With HSE06 (relaxed in HSE06), we obtain for F interstitial in amorphous InGaZnO$_4$ (fluoride bridging three Zn atoms when the charge is -1, Zn–F bonds 1.99 Å, 2.08 Å and 2.44 Å long, E$_F$ at the conduction band bottom, F chemical potential taken from ½F$_2$) (remark: a learned potential made the glass; not checked against measurements; one site in one model) a formation energy (charge -1) of -2.96 eV.

Calculations on the reaction O-H* + Ru(EtCp)(NC4H4) → O-Ru(NC4H4)* + EtCpH (Ru(EtCp)(NC4H4) = (ethylcyclopentadienyl)(pyrrolyl)ruthenium) on non-crystalline SiO$_2$ with 4.1 surface OH groups per square nanometer (1.45 nm² of surface per supercell) with optB88-vdW//r2SCAN+rVV10 (remark: r2SCAN+rVV10 missed its lab check on barriers; a lower path may exist; one patch of a glass that a learned potential made; the adsorbed and transition states count from slightly different forms of the surface; the reference surface relaxed to a lower form; the slab has a lower form) yield an activation barrier (from the adsorbed state) of 1.73 eV.

Calculations on the reaction Ru(acac)2(CO)2* → Ru(CH3C(O)CHC(CH2)O)(acac)(CO)2* + H* on Ru(0001) precovered with 7.5 H per nm² (1.59 nm² cell, acac: acetylacetonate) with harmonic transition-state theory on optB88-vdW//rev-vdW-DF2 (remark: the same calculation in rev-vdW-DF2 missed its lab check on clean surfaces' barriers; any barrier to entering the layer is left out; may be too fast, as any rise to the separated fragments isn't counted) yield a log10 of the reaction probability per collision from the gas (300 °C, if the layer doesn't block it) of 0.0.

With rev-vdW-DF2//r2SCAN+rVV10, we obtain for the reaction O-H* + Ru(PhEt)(Et-chd) → O-Ru(Et-chd)(PhEt·H)* (Ru(PhEt)(Et-chd) = (1-ethyl-1,4-cyclohexadiene)(ethylbenzene)ruthenium) on non-crystalline HfO$_2$ with 6.7 surface OH groups per square nanometer (1.19 nm² of surface per supercell) (remark: not checked against measurements; one patch of a glass that a learned potential made) a reaction energy (from the separated reactants to the adsorbed products, with the surface annealed) of -0.08 eV.